{"formula": "intermetallic VCo2Sn", "sg": "Fm-3m, no. 225", "case": "substitutional Bi impurity at the Sn site (Bi_Sn), 1 of 8 replaced", "xc": "MACE-MPA-0 (machine-learned potential)", "substitution energy [eV]": 1.66}
{"formula": "In4TeSeS2", "sg": "P3m1, no. 156", "case": "substitutional Bi impurity at the Se site (Bi_Se), 1 of 4 replaced", "xc": "PBE+D3", "remark": "doubtful: it includes the strain energy of another functional's geometry", "substitution energy [eV]": 1.93}
{"formula": "Nb4AsP3", "sg": "Pmm2", "case": "Te substituting for As, 1 in 4", "xc": "DFT-PBE", "substitution energy [eV]": 1.29}
{"formula": "tantalum molybdenum sulfide (TaMo3S8)", "sg": "Pmm2, no. 25", "case": "substitutional Br impurity at the S site (Br_S) (site 1 of 4), 1 of 16 replaced", "xc": "rev-vdW-DF2", "substitution energy [eV]": 0.09}